formula; space group; system; method; remark; substitutional energy [eV]
orthorhombic ordered CdS0.75Se0.25; Pmn2_1; lead incorporated on the cadmium sublattice (PbCd) (site 1 of 3), 1 in 16; HSE06 hybrid DFT; doubtful: it includes the strain energy of another functional's geometry; 0.9
hexagonal GaN; -; rhodium incorporated on the gallium sublattice (RhGa), 1 in 18; r2SCAN meta-GGA; -; 4.9
monoclinic Ba1 C2; C2/c; yttrium incorporated on the barium sublattice (YBa), 1 in 8; HSE06 hybrid DFT; doubtful: the cell isn't fully relaxed; -0.2
CsLiHgTe2; I-4m2; Na substituting for Li, 1 in 5; HSE06 hybrid DFT; doubtful: it includes the strain energy of another functional's geometry; 0.3
orthorhombic Ba1 Cu1 Sc1 Se3; Cmcm; chlorine incorporated on the selenium sublattice (ClSe) (4-fold site), 1 in 18; SOGGA11; -; 0.9
TiIrSi; Pnma; Au substituting for Ir, 1 in 8; r2SCAN meta-GGA; -; 1.7
monoclinic ordered NbAs0.5P0.5; C2; hafnium incorporated on the niobium sublattice (HfNb) (site 5 of 5), 1 in 16; MACE-MPA-0 (machine-learned potential); -; -0.4
hexagonal Sc5 Si3; P6_3/mcm; zirconium incorporated on the scandium sublattice (ZrSc) (8-fold site), 1 in 30; vdW-DF-cx; doubtful: it includes the strain energy of another functional's geometry; 0.1
trigonal S4 Se3 Te1 Zn8; P3m1; bromine incorporated on the sulfur sublattice (BrS) (site 3 of 4), 1 in 12; SevenNet-l3i5 (machine-learned potential); -; 0.3
TlSe-type InGaTe2; I4/mcm; Si substituting for In, 1 in 8; HSE06 hybrid DFT; doubtful: it includes the strain energy of another functional's geometry; 2.9
rhombohedral Cr2 Hf1 N5 Nb2; R3m; molybdenum incorporated on the chromium sublattice (MoCr) (site 1 of 2), 1 in 8; DFT (PBEsol); -; 0.2
monoclinic Al3 As2 Ga3 P4; Cm; germanium incorporated on the gallium sublattice (GeGa) (site 3 of 3), 1 in 9; DFT (PBEsol); -; 1.4
Al2O3; Pbcn; Zn substituting for Al, 1 in 16; AM05; doubtful: it includes the strain energy of another functional's geometry; 5.5
tetragonal Co1 Ni9 Pt2; P4/mmm; gallium incorporated on the platinum sublattice (GaPt), 1 in 8; DFT (PBEsol); -; -0.9
trigonal Ge5 Si2 Sn5; P3m1; lead incorporated on the germanium sublattice (PbGe) (site 1 of 5), 1 in 15; DFT (PBEsol); -; 0.7
orthorhombic Nb1 O4 V1; Pbcn; magnesium incorporated on the vanadium sublattice (Mg_V), 1 in 8; DFT (PBEsol); -; -1.1
TaMo3S6Se2; P-6m2; P substituting for S (site 3 of 3), 1 in 18; HSE06+D3(BJ); doubtful: it includes the strain energy of another functional's geometry; 2.0
tetragonal Sn4 Ta1 Ti1; I4/mcm; molybdenum incorporated on the titanium sublattice (MoTi), 1 in 4; DFT (PBEsol); -; 1.1
trigonal In3 Pd2; P-3m1; platinum incorporated on the palladium sublattice (PtPd), 1 in 12; SevenNet-0 (machine-learned potential); -; 0.0
Ru6NiAl7; R-3; Si substituting for Al (next to 1 Ni and 7 Ru), 1 in 14; HSE06 hybrid DFT; -; -0.5
monoclinic As1 S2 Se1 Sn4; P2/m; iodine incorporated on the sulfur sublattice (IS) (site 1 of 2), 1 in 8; DFT (PBEsol); -; 0.6
cubic Al1 N1; Fm-3m; germanium incorporated on the nitrogen sublattice (GeN), 1 in 27; r2SCAN meta-GGA; -; 12.2
A15 V3Pd; Pm-3n; molybdenum incorporated on the vanadium sublattice (Mo_V), 1 in 24; MACE-MPA-0 (machine-learned potential); -; 0.1
In3S4; I41/amd; Mg substituting for In (6-fold site), 1 in 12; r2SCAN meta-GGA; -; -2.6
triclinic Cu2 La2 P3; P-1; carbon incorporated on the phosphorus sublattice (CP) (8-fold site), 1 in 12; HSE06 hybrid DFT; doubtful: it includes the strain energy of another functional's geometry; 3.8
tetragonal Ba2 Ir1 O4; I4/mmm; cadmium incorporated on the iridium sublattice (CdIr), 1 in 5; r2SCAN+SOC; -; -1.1
monoclinic HfMo2O8; C2/c; zirconium incorporated on the hafnium sublattice (ZrHf), 1 in 4; r2SCAN meta-GGA; doubtful; 0.1
S4 Te2 V1 Zr2; -; bismuth incorporated on the tellurium sublattice (Bi_Te) (next to 2 V and 1 Zr) in a sheet, 1 in 6; HSE06 hybrid DFT; doubtful: it includes the strain energy of another functional's geometry; 0.6
6H-BaRuO3; P63/mmc; Rb substituting for Ba (site 1 of 2), 1 in 6; DFT (PBEsol); -; 3.0
monoclinic As3 Ga2 In2 P1; C2; germanium incorporated on the arsenic sublattice (GeAs) (site 1 of 2), 1 in 12; DFT (PBEsol); -; 1.2
In3Ga3P2As4; P1; Si substituting for As (site 3 of 4), 1 in 8; PET-OMat-S (machine-learned potential); -; 1.3
SrHfO3; Cmcm; Na substituting for Sr (8-fold site), 1 in 8; rev-vdW-DF2; doubtful: it includes the strain energy of another functional's geometry; 4.8